Simulation summary

rhombohedral barium orthoarsenate (Ba<sub>3</sub>(AsO<sub>4</sub>)<sub>2</sub>) (space group R-3m, no. 166), temperature: 300
functional: DFT-r2SCAN
r2SCAN BTE lattice thermal conductivity along c at room temperature: 1.51 W/m-K